First-principles data

YF3(010) with a single YF3 unit added, reaction Y* + 3 F* + 2 HCl(g) → YFCl2(g) + 2 HF(g) at the added Y atom (originally bonded to 6 F), 1.66 nm² cell | ωB97M-V//r2SCAN+rVV10 (remark: r2SCAN+rVV10 missed its lab check on which materials etch) | overall reaction energy per atom removed: 3.45 eV
fluorine incorporated in place of oxygen in an amorphous InGaZnO4 network quenched at 270 kelvin per picosecond, at an O site originally bonded to Ga at 1.82 Å, In at 2.13 Å, In at 2.18 Å | HSE06 (remark: a learned potential made the glass; not checked against measurements; one site in one model) | Fermi level, counted upwards from the conduction band minimum, at which the ion takes two electrons and parts into a neutral O vacancy and a distant ion (charge +1): 0.44 eV
[Ru(C2H4NO2)(OH)3(H2O)] species in an aqueous medium, octahedral, triplet, ligand bound by 1 amine N and 1 carboxyl O; ligand, in any protonation state: glycinate | ωB97M-V/SMD//B3LYP-D4 with 12 explicit outer waters | net intrinsic atomic orbital charge of the outer-sphere water molecules: -0.01 e
interstitial H in amorphous In-Si oxide (In:Si = 5:1), 155-atom sample no. 3, Fermi level at the conduction band minimum, against ½H2 | HSE06 (relaxed in HSE06) (remark: a learned potential made the glass; not checked against measurements) | formation energy E^f[X^q] of the lowest-energy site, q = +1: -1.30 eV | ΔEf(q = -1) at the lowest-energy site, with q = -1 limited to the hydride: 0.18 eV
ZrB2 [P6/mmm], Be migration by the interstitial mechanism | optB86b-vdW on r2SCAN geometries (remark: not checked against measurements) | migration barrier within the (001) plane: 1.34 eV | migration energy for three-dimensional diffusion: 1.67 eV | energy of the true interstitial relative to the lowest-energy configuration, in which it occupies a host site: 0.10 eV | direct interstitial hopping barrier (no intermediate substitutional configuration): 1.24 eV
monoclinic ZrO2 [P21/c], Au_Zr, charge -2, spin 1/2, about C1 symmetry | HSE06 | sum of Au atomic spin populations: 0.55 electrons | sum of O atomic spin populations: 0.43 electrons | sum of Zr atomic spin populations: 0.03 electrons
HfF4(100) with one added HfF4 unit, reaction Hf(C2H5)4* → Hf(C2H5)4(g) at the added Hf atom (originally bonded to 6 F), 1.52 nm² cell | HSE06-D3(BJ)//r2SCAN+rVV10 (remark: not checked against measurements) | E_des(etch product): 1.36 eV
theta-Al2O3 [C2/m], Mg on Al's site next to interstitial H, charge -1, spin 1/2, on the Al site with 6 O at a mean 1.93 Å, about C1 symmetry, nucleus: Al with 4 O at 1.77 to 1.79 Å and 1 H at 1.99 Å, 1.99 Å from the atom with the most spin | DD-PBE0 on HSE06 geometries (remark: this charge is never the stable one; the isotropic part lacks core polarization) | a_iso(²⁷Al): 17.7 MHz | ²⁷Al dipolar hyperfine coupling b (A∥ = a_iso + 2b): 8.51 MHz
bare Ir(111), C atom (bonded to 3 H and N; one of 10 alike) of intact adsorbed Ta(NMe2)5, coverage 0.98 per nm² | r2SCAN ΔSCF on r2SCAN+rVV10 geometries (remark: not checked against measurements; partly dissociated, with a bond stretched by over 18%; the hole is probably overscreened in this small cell; a charge-transfer final state, so the main line may lie higher) | C 1s XPS chemical shift vs. C bonded to 3 H and N in gas-phase Ta[N(CH3)2]5 (adsorbate-free surface work function added): 0.51 eV
a C dangling bond (backed by three Si, a C adatom over a second-layer C) with added OH near the interface of SiO2 on the polar faces of 4H-SiC, 0.4 Å into the amorphous SiO2 from interface 1, the Si face, (0001), of 4H-SiC against SiO2 | HSE06 (remark: one site in one model; the site was built around H, so may be tight; a lower structure may be missing; the defect moves or rebonds away from this site; its depth differs with its charge; not checked against measurements) | free-radical OH binding energy (positive for binding), total charge +1 unchanged: 2.31 eV | binding energy (positive if bound) relative to a free OH radical (Fermi level at the VBM of 4H-SiC): 3.25 eV
gas-phase abstraction Cu(P(CH3)3)(acac) + O → Cu(P(CH2)(CH3)2)(acac) + OH, acac: acetylacetonate | transition-state theory with Eckart tunneling on r2SCAN-D4//ωB97X-D3(BJ) (remark: not checked against measurements; in ωB97M-V at 300 °C it's limited by collisions, so only an upper bound; overstated, as the saddle lies below the reactants; the pair may be trapped as a complex) | log10(k∞/cm³ molecule⁻¹ s⁻¹) at 100 °C: -9.2 | log10(k∞/cm³ molecule⁻¹ s⁻¹) at 200 °C: -9.2 | log10(k∞/cm³ molecule⁻¹ s⁻¹) at 300 °C: -9.2 | log10(k∞/cm³ molecule⁻¹ s⁻¹) at 400 °C: -9.1
SiHCl2 adsorbed on Si-terminated NbSi2(10-12) precovered with 6.5 Br per nm², 1.53 nm² cell | rev-vdW-DF2 (remark: the surface itself rearranges) | d_min(Cl–Nb), adsorbate Cl to surface Nb: 2.77 angstrom | shortest Si(adsorbate)–Si(surface) bond length: 2.31 angstrom | maximum Cl-Si bond length within the adsorbate: 2.13 angstrom | Si-H bond length of the adsorbed species: 1.49 angstrom
antipolar orthorhombic (Pbca) HfO2 with Sn on 6.25% of the cation sites, clamped to the polar phase's (111) plane at 0% biaxial strain, in its own lowest orientation, one quasi-random Hf30Sn2O64 cell | LDA (remark: not checked against measurements) | min(apc, bpc, cpc): 4.960 angstrom | intermediate pseudo-cubic cell parameter: 5.003 angstrom | longest edge of the pseudocubic cell: 5.180 angstrom
otherwise H-passivated (110) surface of Si, band of the Si-H stretch of SiH bonded to three Si (one mode per cell) at the reacting site after the step Ge2H6(g) → Ge2H5* + H* (at two bonded surface atoms (bare Si and bare Si)), 1.3 nm² cell | PBEsol (remark: the product may have lower forms) | ω_harm: 2076 1/cm
V_O + H near the interface of a-HfO2 on a-SiO2, 0.3 Å into the amorphous HfO2 from interface 1 | HSE06 (remark: one site in one model; its depth differs with its charge; not checked against measurements) | E_bind (> 0 if bound) relative to interstitial H 4.0 Å into amorphous SiO2, EF at CBM (a-HfO2): 0.13 eV
gas-phase ligand exchange between Ru(CH3)F4 and Al(CH3)3 to form Ru(CH3)2F3 and Al(CH3)2F | ωB97M-V//ωB97X-D3(BJ) (remark: not checked against measurements) | enthalpy change from reactants to products at 298 K: -141.0 kJ/mol | reaction Gibbs free energy (T = 100 °C, p = 1 bar): -144.5 kJ/mol | reaction Gibbs free energy (T = 200 °C, p = 1 bar): -145.5 kJ/mol | reaction Gibbs free energy (T = 300 °C, p = 1 bar): -146.6 kJ/mol | reaction Gibbs free energy (T = 400 °C, p = 1 bar): -147.7 kJ/mol